{"formula": "monoclinic HfO2 (-111) surface after fluorination (18.3 × 10¹⁴ F atoms/cm²)", "case": "N atom (bonded to 2 N, and to Hf of the surface) of intact adsorbed benzotriazole, adsorbed at a surface density of 0.76 × 10¹⁴ per cm²", "xc": "r²SCAN+rVV10", "remark": "the surface is metastable, as it has a lower form; a bond of the surface opens", "minimum N–N bond length [angstrom]": 1.30, "longest N-N bond distance [angstrom]": 1.32, "length of the N-Hf bond to the substrate [angstrom]": 2.55, "height relative to the topmost heavy atom of the surface before adsorption [angstrom]": -0.2}